R-3m BaSiF6(11-20) on Cmcm BaZnOS(110); r2SCAN+rVV10; work of separation 0.476 J m-2; minimum interfacial distance 2.09 Å; interfacial dipole 0.330 eV
film of YPd3(111) [Pm-3m] on Sb2Te3(0001) [R-3m]; r2SCAN+rVV10 (remark: this method failed a lab check: work of separation); work of separation 1.37 J m-2
film of CoSi(110) [P213] on BaF2(110) [Fm-3m], fit 2; r2SCAN+rVV10 (remark: this method failed a lab check: work of separation); work of separation 0.457 J m-2
Re(0001) on Hf-ended SrHfO3(101) (orthorhombic perovskite structure); r2SCAN+rVV10; separation between the metal and substrate slabs 1.97 Å
P-3m1 MgCl2(0001) on Pnma MoO3(100); r2SCAN+rVV10; work of separation 0.134 J m-2; minimum interfacial distance 3.09 Å; interfacial dipole 0.0197 eV
film of TiAl3(101) [I4/mmm] on CuGaTe2(110) [I-42d]; r2SCAN+rVV10 (remark: this method failed a lab check: work of separation); work of separation 1.89 J m-2
CuAu(101)/TiO2-ended cubic perovskite-structured SrTiO3(001) interface; r2SCAN+rVV10 with HSE06 band edges; n-type Schottky barrier 0.408 eV
TiSi on BAs(001); r²SCAN; interfacial energy γ 1.32 J m-2
film of Au(111) [Fm-3m] on MgGeO3(110) [C2/c]; r2SCAN+rVV10; minimum interfacial distance 2.34 Å; interfacial dipole 0.470 eV
CuBr(110) [F-43m]/Si(110) [Fd-3m] heterojunction, fit 3; r2SCAN+rVV10 with HSE06 band edges; VBM of the film relative to the substrate -0.691 eV; CBM of the film relative to the substrate 0.381 eV
P21/c LaTaO4(100) on Fd-3m Ge(110); r2SCAN+rVV10; work of separation 0.767 J m-2; minimum interfacial distance 1.94 Å; interfacial dipole -1.33 eV
film of SrMg2N2(0001) [P-3m1] on Ge(111) [Fd-3m]; r2SCAN+rVV10; work of separation 1.53 J m-2; minimum interfacial distance 1.90 Å; interfacial dipole -2.61 eV
SrGa2As2O7 (Pnma, no. 62), carriers: electrons; HSE06 with spin-orbit coupling where it matters, at 300 K; n-type DOS effective mass md* at the HSE06 level 2.47 m0
Ca on InGaAs2(001); r2SCAN with HSE06 band edges (remark: this method failed a lab check: a barrier's change between two contacts on one III–V crystal; this method failed a lab check: a barrier's change between two nitrides or other such compounds on Si or Ge); n-type Schottky barrier -0.417 eV; p-type Schottky barrier 0.936 eV
TcTi on amorphous HfO2; r²SCAN (remark: a learned potential made the glass; this method failed a lab check: effective work function on HfO₂); metal gate effective work function 3.85 eV
film of MgO(100) [Fm-3m] on MgAl2O4(100) [Fd-3m]; r2SCAN+rVV10; work of separation 0.350 J m-2; minimum interfacial distance 1.86 Å; interfacial dipole -0.936 eV
LuN(100) [Fm-3m]/MgSb2O6(001) [P42/mnm] heterojunction, fit 2; r2SCAN+rVV10 with HSE06 band edges; VBM of the film relative to the substrate 1.94 eV; CBM of the film relative to the substrate -0.270 eV
Hf2Sn (Pnma, no. 62); r²SCAN; density 12.25 g/cm³; decomposition energy (negative if stable) 28 meV atom⁻¹; crystal binding energy relative to isolated atoms 5.69 eV/atom; density of states at the Fermi level 0.65 per eV per atom
KTbS2(10-14) [R-3m] with an YNi2(110) [Fd-3m] overlayer; r2SCAN+rVV10 with HSE06 band edges (remark: this method failed a lab check: a barrier's change between two metals on one substrate; 4f levels left out); n-type Schottky barrier 0.400 eV; p-type Schottky barrier 2.74 eV
MoSe2(0001) [P63/mmc]/Ge2Sb2Te5(0001) [P-3m1] heterojunction; r2SCAN+rVV10 with HSE06 band edges; VBM of the film relative to the substrate -0.528 eV; CBM of the film relative to the substrate 0.540 eV
film of SrWO4(001) [I41/a] on Sb2Se3(100) [Pnma]; r2SCAN+rVV10; work of separation 0.270 J m-2; minimum interfacial distance 2.83 Å; interfacial dipole 0.179 eV
film of HfRu(100) [Pm-3m] on BaS3(001) [P-421m]; r2SCAN+rVV10; minimum interfacial distance 2.55 Å; interfacial dipole 0.0204 eV
Al0.625Ga0.375As0.5625Sb0.4375–In0.5Ga0.5As0.875Sb0.125 heterointerface grown on InP(001); HSE06+SOC; CBM of the second layer relative to the first layer -0.992 eV; VBM of the first layer relative to the second layer -0.0915 eV; calculated Eg(first layer) 1.54 eV; calculated Eg(second layer) 0.458 eV
PbS(111) [Fm-3m]/CdSe(10-10) [P63mc] heterojunction; r2SCAN+rVV10 with HSE06 band edges; VBM of the film relative to the substrate 1.11 eV; CBM of the film relative to the substrate 0.101 eV
CdF2(111) [Fm-3m]/AlGa3N4(010) [Cm] [wurtzite (11-20)] heterojunction; r2SCAN+rVV10 with HSE06 band edges; VBM of the film relative to the substrate -2.85 eV; CBM of the film relative to the substrate -1.35 eV
film of Xe(111) [Fm-3m] on AgScSe2(10-10) [P-3m1]; r2SCAN+rVV10; work of separation 0.184 J m-2; minimum interfacial distance 3.59 Å; interfacial dipole -0.481 eV
ZrSe2(0001) [P-3m1] with a HfN(100) [Fm-3m] overlayer; r2SCAN+rVV10 with HSE06 band edges (remark: this method failed a lab check: a barrier's change between two metals on one substrate); n-type Schottky barrier 0.129 eV; p-type Schottky barrier 0.716 eV
film of Pt2Ge(10-11) [P-62m] on HfO2(11-1) [P21/c]; r2SCAN+rVV10 (remark: this method failed a lab check: work of separation); work of separation 1.34 J m-2
Be2Ge2AsP3 (C2, no. 5); HSE06; smallest vertical energy difference, up to 5 eV, between the electron band and the next band near the conduction band edge in HSE06 0.02 eV
NiSi2(111)–monolayer GaS interface; r2SCAN+rVV10; unrelaxed work of separation W_sep 0.288 J m-2; sheet-to-surface distance 3.27 Å; contact work function 4.53 eV; vacuum-level shift ΔE_vac upon sheet adsorption -0.0813 eV
monolayer ZrS2 on V(100); r2SCAN+rVV10 with HSE06 band edges (remark: the sheet didn't stay whole; this method failed a lab check: a barrier's change between two contacts, against spectra); n-type Schottky barrier 0.815 eV; p-type Schottky barrier 1.17 eV
film of Ag(110) [Fm-3m] on YAlO3(100) [Pnma]; r2SCAN+rVV10; minimum interfacial distance 2.23 Å; interfacial dipole 0.326 eV